When an As dangling bond (backed by one Al, one Ga and one In) with added NH2 near the interface of Al2O3 on As-terminated In0.5Ga0.5As(001) (1.1 Å beneath the top (001) surface of In0.5Ga0.5As, As-terminated, in contact with Al2O3, interface 1) is calculated with DFT-r2SCAN (remark: one site in one model; the site was built around H, so may be tight; a lower structure may be missing; the passivant also bonds to other atoms; not checked against measurements), the passivation reaction energy (negative if exothermic) exchanging atoms with N2 molecules and H2 molecules at a Fermi level at mid-gap of In0.5Ga0.5As is -1.22 eV and the ΔE_pass for NH3 → 1/2 H2 passivation (exothermic < 0), E_F at midgap of In0.5Ga0.5As is -0.23 eV.
When a V_O–NH complex near the a-Al2O3/β-Ga2O3(-201) interface (1.1 Å deep in a-Al2O3, measured from interface 1) is calculated with DFT-r2SCAN (remark: one site in one model; a lower structure may be missing; not checked against measurements), the passivation reaction energy (negative if exothermic) exchanging atoms with N2 molecules and H2 molecules (Fermi level at mid-gap of β-Ga2O3) is -1.51 eV and the passivation reaction energy (negative if exothermic) from NH3, releasing H2 (Fermi level at mid-gap of β-Ga2O3) is -0.52 eV.